Simulation summary

According to DFT (r2SCAN), ScPd2ZnGa2 (P-3m1) has a number of 3d electrons per scandium atom in filled states of 1.9, a Sc 3d-band center vs. EF (occupied states) of -2.16 eV, a number of 4d electrons per palladium atom in filled states of 9.3, a Pd 4d-band center vs. EF (occupied states) of -3.66 eV, a number of 3d electrons per zinc atom in filled states of 10 and a Zn 3d-band center vs. EF (occupied states) of -7.70 eV.